DFT results

r2SCAN gives Zr2Ti2GeSi (#99) an absorption of a small sphere in water (400 to 700 nm) of 13 μm²/μm³ and an absorption of a small sphere in water (700 to 1350 nm) of 4.9 μm²/μm³. r2SCAN gives Sc6MgRh5 (#71) an absorption of a small sphere in water (400 to 700 nm) of 21 μm²/μm³ and an absorption of a small sphere in water (700 to 1350 nm) of 6.2 μm²/μm³. r2SCAN predicts that Pd6Au2Zn (#12) has an absorption of a small sphere in water (400 to 700 nm) of 18 μm²/μm³ and an absorption of a small sphere in water (700 to 1350 nm) of 3.8 μm²/μm³. r2SCAN gives DyCoGa5 (#123) an absorption of a small sphere in water (400 to 700 nm) of 9.3 μm²/μm³ and an absorption of a small sphere in water (700 to 1350 nm) of 5.2 μm²/μm³. r2SCAN gives MgZrRuRh (#99) an absorption of a small sphere in water (400 to 700 nm) of 14 μm²/μm³ and an absorption of a small sphere in water (700 to 1350 nm) of 6.5 μm²/μm³. r2SCAN predicts that La3MgPt2AuIn2 (#38) has an absorption of a small sphere in water (400 to 700 nm) of 19 μm²/μm³ and an absorption of a small sphere in water (700 to 1350 nm) of 5.1 μm²/μm³. r2SCAN+rVV10 gives Nb2PdSe4S2 (#12) an absorption of a small sphere in water (400 to 700 nm) of 8.9 μm²/μm³ and an absorption of a small sphere in water (700 to 1350 nm) of 3.8 μm²/μm³. r2SCAN predicts that Sc3IrPd2 (#65) has an absorption of a small sphere in water (400 to 700 nm) of 27 μm²/μm³ and an absorption of a small sphere in water (700 to 1350 nm) of 6.5 μm²/μm³. r2SCAN predicts that CaHf2Ir3 (#123) has an absorption of a small sphere in water (400 to 700 nm) of 19 μm²/μm³ and an absorption of a small sphere in water (700 to 1350 nm) of 5.4 μm²/μm³. r2SCAN predicts that CaMgPt2Al2 (#164) has an absorption of a small sphere in water (400 to 700 nm) of 28 μm²/μm³ and an absorption of a small sphere in water (700 to 1350 nm) of 4.6 μm²/μm³. r2SCAN gives La2Au4Ga3Bi (#115) an absorption of a small sphere in water (400 to 700 nm) of 19 μm²/μm³ and an absorption of a small sphere in water (700 to 1350 nm) of 5.6 μm²/μm³. r2SCAN predicts that TaVCo2 (P4/mmm) has an absorption of a small sphere in water (400 to 700 nm) of 7.9 μm²/μm³ and an absorption of a small sphere in water (700 to 1350 nm) of 4.8 μm²/μm³. r2SCAN gives Zr4TaIn3 (#139) an absorption of a small sphere in water (400 to 700 nm) of 12 μm²/μm³ and an absorption of a small sphere in water (700 to 1350 nm) of 3.4 μm²/μm³. r2SCAN predicts that Sr2Zn3Ga4Ge (#115) has an absorption of a small sphere in water (400 to 700 nm) of 13 μm²/μm³ and an absorption of a small sphere in water (700 to 1350 nm) of 5.9 μm²/μm³. r2SCAN gives ScMg3Pt12 (#123) an absorption of a small sphere in water (400 to 700 nm) of 11 μm²/μm³ and an absorption of a small sphere in water (700 to 1350 nm) of 4.6 μm²/μm³. r2SCAN predicts that Zr3TiAu4 (#99) has an absorption of a small sphere in water (400 to 700 nm) of 13 μm²/μm³ and an absorption of a small sphere in water (700 to 1350 nm) of 4.5 μm²/μm³.